α-cristobalite SiO$_2$(101) with 4.9 Q3 silanols (single Si-OH) per nm², reaction O-H* + Ni(dmap)2 → O-Ni(dmap)* + Hdmap (first ligand exchange; dmap = 1-dimethylamino-2-propoxo), 1.63 nm² cell by rev-vdW-DF2//r2SCAN+rVV10 (remark: not checked against measurements) -> E$_{ads}$ before reaction (negative = bound) -1.66 eV, E$_{rxn}$ (separated products vs. separated reactants) 0.36 eV, reaction energy ΔE, separated reactants → adsorbed products (before desorption) -0.79 eV, product desorption energy 1.15 eV
interstitial oxygen near the interface of SiO$_2$ with Si$_{0.5}$Ge$_{0.5}$(001) pseudomorphically strained to Si, 1.9 Å into the amorphous SiO2 from interface 1, bonded to 2 Si at charge 0, Fermi level at the VBM of Si0.5Ge0.5, against O2 molecules by HISS (remark: one site in one model; not checked against measurements) -> ΔE$_f$, charge state 0 -4.82 eV
amorphous indium gallium zinc oxide with an atomic ratio of In:Ga:Zn = 5:1:3, O atom (bonded to 3 In and 1 Zn; 2.98 Å from the defect) at an O vacancy (charge +2; the missing O was bonded to 2 In and 2 Zn; nearest metals In at 2.1 Å, Zn at 2.4 Å, In at 2.6 Å, Zn at 2.8 Å and Zn at 2.8 Å) by HSE06 on r2SCAN geometries (remark: such values missed their lab check; a learned potential made the glass; includes a lasting rearrangement of the glass) -> NQCC C_Q for ¹⁷O -1.93 MHz
(0001) surface of β-Si$_3$N$_4$ covered with NH$_2$ (6.0 nm⁻²) and NH (6.0 nm⁻²), reaction N-H* + N-Sn(NMe2)3* → (N)2Sn(NMe2)2* + HNMe2 (later ligand exchange; following N-H* + Sn(NMe2)4 → N-Sn(NMe2)3* + HNMe2; the grafted Sn is bonded to one NH of the surface), 1.50 nm² cell by rev-vdW-DF2//r2SCAN+rVV10 (remark: not checked against measurements) -> ΔE$_{rxn}$,sep at the best site found 0.40 eV
amorphous indium gallium zinc oxide with an atomic ratio of In:Ga:Zn = 3:2:1, O atom (bonded to 2 In, 1 Ga and 1 Zn; 2.89 Å from the defect) at an O vacancy (charge +2; the missing O was bonded to 3 In and 1 Zn; nearest metals In at 2.3 Å, In at 2.3 Å, Zn at 2.5 Å, In at 2.5 Å and Ga at 3.4 Å) by r2SCAN (remark: not checked against measurements; a learned potential made the glass; includes a lasting rearrangement of the glass; without the cell's charged background, about 0.2 eV higher per unit of positive charge; with the core hole its sign may differ) -> initial-state O 1s binding energy relative to the average for oxygen in the defect-free film 0.34 eV, initial-state chemical shift of the O 1s XPS binding energy from the same atom's defect-free value 0.02 eV
cubic diamond (carbon), substitutional Li impurity, charge -1, spin 1, about Cs symmetry, nucleus: C with 3 C at 1.47 to 1.49 Å and 1 Li at 1.68 Å, 2.85 Å from the atom with the most spin by HSE06 -> isotropic ¹³C hyperfine coupling constant 13.8 MHz, anisotropic ¹³C HFC A$_{aniso}$ (A∥ = A$_{iso}$ + 2A_aniso) 7.37 MHz, net unpaired spin inside the atomic Voronoi polyhedron 0.114 electrons, s-projected spin magnetization within the atom's PAW sphere 0.006 electrons, p-orbital spin population in the atom's PAW sphere 0.077 electrons
amorphous In-Ga-Zn oxide (In:Ga:Zn = 2:1:3), Zn atom (bonded to 3 O; 3.43 Å from the defect) at an O vacancy holding one H (charge +1; as H on metal; the missing O was bonded to 1 Ga and 2 Zn; nearest metals Ga at 1.8 Å, Zn at 1.9 Å, Zn at 2.1 Å, Zn at 2.9 Å and Ga at 3.3 Å) by HSE06 on r2SCAN geometries (remark: such values missed their lab check; a learned potential made the glass) -> ⁶⁷Zn quadrupolar coupling constant C_Q 51.7 MHz
an O vacancy with added N near the interface of amorphous SiO2 on monolayer MoS2, 1.8 Å into the amorphous SiO2 from interface 1 by HISS (remark: one site in one model; shallow levels aren't counted) -> most stable charge state for E$_F$ at the valence band maximum of monolayer MoS$_2$ 0.00 e, q$_{stable}$ (E$_F$ = E$_{CBM}$ of monolayer MoS$_2$) -1 e
Ru$_2$Al$_3$ (No. 139), Ir incorporated on the Ru sublattice, rich limits set by the pure elements or spontaneous vacancies, ignoring other compounds by RPBE on r2SCAN geometries (remark: not checked against measurements) -> dissolution energy of Ir from bulk Ir (Ru-rich) -0.66 eV, dissolution energy of Ir from bulk Ir (Al-rich) -2.35 eV
ordered GeSe$_{0.25}$S$_{0.75}$ (No. 2), Mo incorporated on the Ge sublattice, an ordered alloy, on the 2i site with 3 S neighbours at a mean 2.44 Å by DD-RSH-CAM -> maximum stable charge state 1 e
Pt (Fm-3m), He trapped at a vacancy by PBEsol on rescaled r2SCAN geometries (remark: not checked against measurements; run without spin, though r2SCAN would give the crystal moments) -> log₁₀ c$_v$ for 50% He trapping at 100 °C (c$_v$ in vacancies per host atom) -52.0, log₁₀ c$_v$ for 50% He trapping at 400 °C (c$_v$ in vacancies per host atom) -28.5, log₁₀ c$_v$ for 50% He trapping at 800 °C (c$_v$ in vacancies per host atom) -17.7
zinc-blende boron nitride, N-on-B antisite defect, net spin 0 μB at charge 0 and 1 μB at charge -1 by HSE06 (remark: a lower electronic state was found; from an extrapolated curve; such barriers missed their lab check, and real ones can be far lower) -> activation barrier for capture of an electron at charge 0, Marcus model 0.17 eV
4H-carborundum (No. 186), interstitial Ir atom, 4H polytype, charge +2, spin 1/2, about Cs symmetry, nucleus: Si with 4 C at 1.77 to 2.05 Å and 1 Ir at 2.20 Å, 2.2 Å from the atom with the most spin, mean of 2 alike by r2SCAN on HSE06 geometries (remark: this charge is never the stable one; sensitive to the k-mesh; the isotropic part lacks core polarization) -> isotropic ²⁹Si hyperfine parameter A$_{iso}$ -9.57 MHz, ²⁹Si anisotropic HFCC A$_{aniso}$ (A∥ = A$_{iso}$ + 2A_aniso) -6.94 MHz
zirconium disilicide (ZrSi$_2$) (No. 63), cleavage along the (100) plane, C49 structure, axes c < a < b, a cut that shares one atomic plane's atoms between the two sides, with 1 Zr and 1 Si per cell outermost on one side and 1 Zr and 3 Si per cell on the other by r2SCAN+rVV10 on r2SCAN geometries (remark: not checked against measurements; r2SCAN probably overstates the clean faces' magnetism) -> work of cleavage into two relaxed (1×1) surfaces 4.18 J/m²
AlN(0001)-(2×2)-Al_ad, clean surface, reaction HCl(g) → Cl* + H* (dissociative adsorption; Cl goes to the Al rest atom and H to the Al adatom) at an adatom and the nearest rest atom (bare Al and bare Al), 1.00 nm² cell by HSE06-D3(BJ)//r2SCAN+rVV10 (remark: not checked against measurements) -> overall reaction energy, from the separated reactants to the product -3.10 eV
cubic yttrium sesquioxide, N–vacancy defect pair (N$_{\mathrm{O}}$–v$_{\mathrm{Y}}$), charge -1, spin 1/2, on the Y site with 6 O at a mean 2.28 Å, about C1 symmetry, nucleus: O with 1 N at 1.38 Å and 2 Y at 2.37 to 2.44 Å, 1.38 Å from the atom with the most spin by r2SCAN on HSE06 geometries (remark: this charge is never the stable one) -> ¹⁷O quadrupole coupling constant -11.5 MHz, net unpaired spin inside the atomic Voronoi polyhedron 0.208 electrons
Y–O bond cleavage in YF$_2$(H$_2$O)-OY(OH)$_2$(H$_2$O) (a cluster model of Y$_2$O$_3$) by H$_2$O$_2$ in aqueous solution with the reagent's O–O bond left intact, 3 further explicit waters, etchant at 1 mol/L, a path on which the metal first binds the new group by LC-ωPBE-D3(BJ)/SMD//B3LYP-D4 (remark: this method missed its lab check; the metal has fewer neighbors than in many solids, so may react far more easily than its film; the metal may hold too few waters; ωB97M-V's barriers on metals are below measured ones; forms with a further bridge, which can be much lower, were left out) -> log10 of the per-bond transition state theory rate in s⁻¹ at 25 °C in 1 M etchant 5.6
GaN(10$\bar{1}$0) clean surface, reaction H2 → H* + H* (dissociative adsorption), 0.99 nm² cell by ωB97M-V//r2SCAN+rVV10 (remark: r2SCAN+rVV10 missed its lab check on barriers) -> activation energy from the adsorbed state 0.24 eV, E$_{TS}$ − E(separated reactants) 0.06 eV, activation energy of the reverse reaction 1.58 eV, overall energy barrier (largest rise from any state to a later one) 0.24 eV
fluorinated ($\bar{1}$11) surface of monoclinic HfO$_2$ with 18.3 F atoms per nm², surface Hf atom (bonded to 3 O, 4 F and H; 2.2 Å below the adsorbate-free surface's top heavy atom) beside intact adsorbed Si2H6, coverage 0.76 per nm² by r2SCAN on r2SCAN+rVV10 geometries (remark: the surface is metastable, as it has a lower form) -> ground-state QTAIM charge of Hf 2.69 e
α-aluminum(III) oxide, Ge incorporated on the Al sublattice, net spin 1 μB at charge 0 and 0 μB at charge -1 by HISS (remark: one charge is never the lowest (negative U); this method missed its lab check) -> transition level ε(0/-1) measured from the VBM 5.91 eV, transition level ε(0/-1) measured down from the CBM 3.53 eV
orthorhombic Hf0.5Zr0.5O2 between TiN(111) electrodes with 5.6 more O per nm², N atom (bonded to 3 Ti at 1.93 to 2.00 Å and 1 Hf at 2.08 Å; 2.3 Å from the defect's centre; 0.7 Å outside the electrode's outer plane that the polarization points towards) at interstitial F (1.6 Å into the electrode from the electrode's outer plane that the polarization points towards) in a stack by r2SCAN (remark: one small model of the interface; the oxide has a head-to-head domain wall; includes a wider rearrangement of the stack; atoms move off their sites; the defect has rebonded away from its first site) -> ground-state QTAIM charge of N -1.59 e
Zn interstitial in a-Pd$_{80}$Si$_{20}$, relaxed from the largest voids, mean over sites by PBEsol on r2SCAN geometries (remark: not checked against measurements; a learned potential made the glass) -> solution energy referenced to bulk Zn -0.43 eV, saddle-point solution energy of the lowest-barrier hop vs. bulk Zn 0.35 eV
pristine (110) facet of rutile-type TiO$_2$, O atom (in CHO2; bonded to C, and to Ti of the surface; one of 2 alike) of reacted HCOOH (split into CHO2 (on Ti) and H (on O)), coverage 0.87 per nm² by PBEsol ΔSCF on r2SCAN+rVV10 geometries (remark: other products may be lower) -> BE(O 1s) relative to E$_{vac}$ of the surface prior to adsorption (single-line experimental calibration) 538.06 eV, O 1s relative binding energy (substrate line set to zero) 1.94 eV
amorphous In-Ga oxide (In:Ga = 1:1), O atom (bonded to 3 Ga; 3.83 Å from the defect) at an O vacancy holding one H (charge -1; as H on metal; the missing O was bonded to 1 In and 2 Ga; nearest metals Ga at 2.0 Å, Ga at 2.2 Å, In at 2.3 Å, In at 2.8 Å and In at 3.5 Å) by LAK on r2SCAN geometries (remark: such values missed their lab check; a learned potential made the glass; metals trap two of the electrons, and in HSE06 such forms are almost never as stable as charge +1; includes a lasting rearrangement of the glass) -> NQCC C_Q for ¹⁷O 3.81 MHz
diffusion of the interstitial Cu along the Σ5 (210)[001] symmetric tilt grain boundary in rock-salt TiN by PBEsol (remark: not checked against measurements) -> barrier height for diffusive migration along [001] 0.78 eV, barrier height for diffusive migration along [1$\bar{2}$0] 4.59 eV, excess migration barrier over bulk for the easiest direction -0.49 eV, migration barrier in the easiest direction minus the bulk's, plus the segregation energy -7.47 eV
anatase-based superlattice with TiO$_2$ and GeO$_2$ layers parallel to the (100) plane, 2 and 1 cation planes in turn, stress-free by HSE06 on r2SCAN+rVV10 geometries (remark: not checked against measurements) -> energy relative to 0.667 anatase TiO2 + 0.333 rutile GeO2 101.0 meV per formula unit
N on O's site near the interface of amorphous HfO2 on amorphous InGa3Zn2O8, 1.9 Å into the amorphous HfO2 from interface 1, at a site bonded to 3 Hf + 1 Zn by HSE06 (remark: one site in one model) -> total spin magnetisation in charge state +4 1 Bohr magnetons, shortest interatomic distance from the N atom to a bonded neighbour, O, charge state +4 1.310 Å, IAO charge of the N atom, charge state +4 0.11 e, largest Hirshfeld atomic magnetic moment, on N, in charge state +4 0.53 Bohr magnetons
bond-breaking step CH$_3$CH$_2$I* → CH$_3$CHI* + hydrogen adatom on molybdenum (110) with a preadsorbed N(CH$_3$)$_2$ density of 4.5 nm⁻², 1.12 nm² cell by harmonic transition-state theory on r2SCAN+rVV10//rev-vdW-DF2 (remark: the same calculation in rev-vdW-DF2 missed its lab check on clean surfaces' barriers; the program warned about an electronic state; the layer rearranges into a higher form than its reference, and a lower one may exist; may be too fast, as any rise to the separated fragments isn't counted; a reactant or product has no intact minimum; further bonds break past the saddle) -> decadic logarithm of the forward rate coefficient in s⁻¹ at 200 °C -6.8, decadic logarithm of the forward rate coefficient in s⁻¹ at 300 °C -3.6, decadic logarithm of the forward rate coefficient in s⁻¹ at 400 °C -1.3
the gas-phase protolysis WH(O)Cl3 + H2 → WH2(O)Cl2 + HCl by ωB97X-D3(BJ) (ωB97X-V for some structures) -> Δ‡S at 298 K and 1 bar (singlet PES, referenced to separated reactants) -118.0 J/(mol K), ΔE$_{ZPE}$ (singlet TS minus separated reactants) 11.9 kJ/mol
aqueous wet-etch step in which HF breaks the Si-Br bond of SiH$_2$(SiH$_3$)-Br (a cluster model for silicon previously etched with a halogen), 3 further explicit waters, etchant at 1 mol/L, associative path by ωB97M-V/SMD//B3LYP-D4 (remark: this method missed its lab check; no saddle was found, so a constrained structure stands in for it) -> ΔE$_{elec}$ of the Si–Br bond-breaking transition state TS2 vs. separated reactants -58.8 kJ/mol
missing oxygen atom with 2 added hydrogen atoms near the Si(001)/Si$_4$O$_5$N$_2$ interface, 4.7 Å into the amorphous Si4O5N2 from interface 1 by TASK (remark: one site in one model; one charge is only metastable; the passivant doesn't stay bonded at the defect; the defect moves or rebonds away from this site; its rebonding leaves an atom further out short of a bond; the same calculation in HSE06 missed its lab check) -> trap energy E$_T$ − E$_V$ for the +4/+3 transition, referenced to the Si valence band -1.54 eV, trap energy E$_T$ − E$_V$ for the +3/+2 transition, referenced to the Si valence band -0.66 eV
transition state of the gas-phase reaction Mo(MeCp)(CO)2(NO) + SiH(OSiH3)3 → MoH(CO)2(NO) + Si(OSiH3)3(cyclo[C(CH3)CHCHCHCH]), singlet path; second reactant: a molecular model of a hydride; surface modeled: silica by ωB97X-D3(BJ) -> imag. freq. (abs. value) 49 cm⁻¹, length of the additional Mo-Si bond between the two reactants 3.03 Å, Mo–Si Mayer BO (additional inter-reactant bond) 0.19, q$_{Hirshfeld}$ (first reactant fragment) 0.32 e